Within rev-vdW-DF2, I elimination from SiI$_{2}$OC(CH$_{3}$)(CHC(CH$_{3}$)(O))* on Ni/Si-terminated NiSi(010), lattice axes ordered b < a < c, yielding SiIOC(CH$_{3}$)(CHC(CH$_{3}$)(O))* + I* (remark: the barrier may be too low, as DFT didn't follow the whole path) is found to have a d(Si–I) at the transition state for the bond being cleaved of 3.23 angstrom, a ν‡ (magnitude of the imaginary frequency, fixed slab) of 25 cm^-1, a net QTAIM charge on the adsorbate in the transition state of -1.31 e and a ΔE$_{ZPE}$‡ for the forward reaction of 0.00 eV.
a shorted metal-ferroelectric-metal structure of Pca2_1 Hf$_{0.5}$Zr$_{0.5}$O$_{2}$(001) with O-terminated RuO$_{2}$(100) as top and bottom electrodes (8 cation planes thick, ordered alloy, rutile RuO2 strained to fit the film, abrupt single-domain model, polarization counted from cubic fluorite, with 1/2 N added for each outermost cation at its top interface, polarized away from the top interface) was studied in spin-polarized r²SCAN+rVV10 on geometries relaxed without spin (remark: not checked against measurements; an energy is sensitive to spin; the reference film became distorted at an interface; includes any change in the interface's reconstruction), where its ΔE(stoichiometric → N-rich interface), with N taken from N$_{2}$ at 0 K, uncorrected equals 2.39 eV per N added.
Within r²SCAN+rVV10, diamond(111), with one H on each top C atom, after replacing 18.3 H per nm² by Cl (0.88 nm² cell) (remark: a rebuilt layer, which a real surface needn't reach) is found to have a mean Bader charge before the modification, lifted surface C bonded to 1 Cl of the added atoms of 0.02 e, a mean Bader charge on the modified surface, lifted C bonded to 1 added Cl of 0.15 e, a mean C–C back-bond length before modification (intact bonds, lifted surface C bonded to 1 added Cl) of 1.532 angstrom and a ⟨d_C–C⟩ of intact back bonds on the modified surface (lifted surface C bearing 1 added Cl) of 1.533 angstrom.
Within r²SCAN+rVV10, the etch step (*Si)2SiF2 + Br2(g) → (*Si)SiBrF2 + *SiBr (Br2 breaking the Si-Si back bond; once the site has reacted with 1 F2) on Si(100)-2×1 with the dangling bond of every dimer atom saturated by one F (1.18 nm² slab model) (remark: so low a frequency is only rough) is found to have a lower-bound value of the transition structure's imaginary frequency of 57 cm^-1.
Within transition-state theory with Eckart tunneling on CCSD(T)//ωB97X-D3(BJ), the homogeneous gas-phase protolytic reaction between SnClF$_{3}$ and HF producing SnF$_{4}$ and HCl (remark: the same calculation in ωB97M-V missed its lab check on rates; its basis overbinds saddles with such heavy atoms, so the barrier is probably too low) is found to have a log10 rate constant (cm3 molecule-1 s-1, 100 °C, high-P limit) of -21.3, a log10 rate constant (cm3 molecule-1 s-1, 200 °C, high-P limit) of -19.6, a log10 rate constant (cm3 molecule-1 s-1, 300 °C, high-P limit) of -18.4 and a log10 rate constant (cm3 molecule-1 s-1, 400 °C, high-P limit) of -17.6.
Within HSE06 on r²SCAN geometries, an In atom (bonded to 6 O; 3.78 Å from the defect) at an O vacancy (charge 0; the missing O was bonded to 1 In and 2 Zn; nearest metals In at 1.2 Å, Zn at 1.8 Å, Zn at 1.8 Å, In at 3.4 Å and Zn at 3.5 Å) in indium zinc oxide (amorphous, 1 In per 1 Zn) (remark: such values missed their lab check, which had only other elements; a learned potential made the glass) is found to have a ¹¹⁵In quadrupole coupling C_Q (eQV_zz/h) of 151 MHz.
Within harmonic transition-state theory on rev-vdW-DF2, the dissociation of adsorbed HCOOH into adsorbed HCO and adsorbed OH on Ru(10$\bar{1}$5) bearing 1.2 1,3-cyclohexadiene molecules per nm² (1.69 nm² cell, chd: 1,3-cyclohexadiene) (remark: this method missed its lab check on clean surfaces' barriers; any barrier to entering the layer is left out) is found to have a log10 of the reactive uptake coefficient at 300 °C, excluding site blocking by the layer of 0.0.
Within PBEsol on rescaled r²SCAN geometries, cleavage on the (210) plane of LiF (Fm-3m) (cut between atomic planes 0.89 Å apart, with Li and F outermost on both sides, reconstructed in a cell of 3.99 × 8.92 Å) (remark: not checked against measurements) is found to have a relaxed W$_{sep}$ (two-surface total, lowest-energy r2SCAN geometry found) of 1.044 J m-2.